DFT results

Crystal; Symmetry; Case; Method; Bader charge on a single Hf atom at 2.0 Å from the defect centre [e]; Bader charge on a single Hf atom at 2.1 Å from the defect centre [e]; q_Bader(O) for one atom 2.5 Å from the defect center (lower of 2 distinct values at this distance) [e]; q_Bader(O) for one atom 2.5 Å from the defect center (higher of 2 distinct values at this distance) [e]; Bader charge on a single Hf atom at 2.6 Å from the defect centre [e]; Bader charge on a single O atom at 2.7 Å from the defect centre [e]
monoclinic HfO2; P21/c; S on O's site next to a vacancy of O, charge 0, on the O site with 3 Hf at 2.04 to 2.14 Å; DFT (r2SCAN); 2.29; 2.14; -1.37; -1.31; 2.30; -1.30